Computed values

When ZrHfC2 (P4/mmm) is calculated with PET-OMAD-S (machine-learned potential), the formation energy per atom is -0.97 eV per atom.

When tetragonal InBSb2 (P-4m2, tetragonal) is calculated with DFT-LDA, the formation energy per atom is 0.38 eV per atom.